Computed values

Crystal & Symmetry & Case & Theory & Calculated energy band gap [eV] \\
\hline
Zr2PtCo3Si4 & P-4m2, no. 115 & - & HSE & 0.00 \\
VZnGa2 & I-4m2, no. 119 & - & MS2 & 0.00 \\
TiGeO4 & P-421m, no. 113 & superlattice period 2 + 2 & HSEsol & 3.19 \\
lead zirconate & Amm2, no. 38 & - & HSE06@PBE & 3.67 \\
tantalum disulfide & - & freestanding sheet, bilayer, one layer rotated by 180°, S directly above Ta & rev-vdW-DF2 & 0.00 \\
HfFeIr2Co2Ga2 & P-4m2, no. 115 & - & r²SCAN-L & 0.00 \\
SrNi2Ge & R-3m, no. 166 & - & HSE & 0.00 \\
orthorhombic lanthanum tantalate & - & - & r²SCANh & 4.68 \\
Zr2Cu2SnSiP2 & P-4m2, no. 115 & - & HSE & 0.00 \\
BaPdAgBiSb & P4/nmm & 1 + 1 superlattice & r²SCAN & 0.00 \\
TiCoB3 & Cmcm, no. 63 & - & HISS & 0.00 \\
BaSrAu2Si2 & P-6m2, no. 187 & superlattice period 1 + 1 & MS-PBEl & 0.00 \\